Simulation summary

ordered SrZr<sub>0.5</sub>Ti<sub>0.5</sub>O<sub>3</sub> [Fm-3m], fixed Ba<sub>2</sub>ZrTiO<sub>6</sub> cell; TASK; calculated bandgap 3.28 eV
matlockite-type SrFBr [P4/nmm]; r²SCAN; calculated bandgap 5.87 eV
Ga2SeS [P63mc], +1% uniaxial strain along [1-100]; mBJ; calculated bandgap 1.98 eV
CoZrP2 [P4/nmm], +2% uniaxial strain along [001]; DFT-LDA; calculated bandgap 0.00 eV
Pb<sub>3</sub>ZrTi<sub>2</sub>O<sub>9</sub> [Pmm2], biaxially strained by +1% in the (001) plane; GGA-PBE; calculated bandgap 2.16 eV
2H delafossite silver aluminate, biaxially strained by +1% in the (0001) plane; r²SCAN; calculated bandgap 2.00 eV; vs measured: unstrained AgAlO2 (β, cristobalite type): band gap = 2.95 eV
YSc<sub>2</sub>N<sub>3</sub> [C2/m], biaxially strained by +1% in the (100) plane; GGA-PBE (remark: doubtful: the gap is so narrow that the bands may be crossed or inverted); calculated bandgap 0.04 eV
CaTi4Se8 [R-3m]; HSE03; calculated bandgap 0.00 eV
ZrSSe, ultrathin sheet; HSE03; calculated bandgap 1.14 eV
Ca<sub>2</sub>In [Pnma], biaxially strained by -1% in the (001) plane; GGA-PBEsol; calculated bandgap 0.00 eV
osmium trioxide [Pm-3m]; HSEsol; calculated bandgap 0.00 eV
Zn2SeTe [P3m1], +2% uniaxial strain along [0001]; HSE06@PBE; calculated bandgap 1.14 eV; vs measured: unstrained ZnSe0.5Te0.5 (alloy, F-43m): band gap = 2.12 eV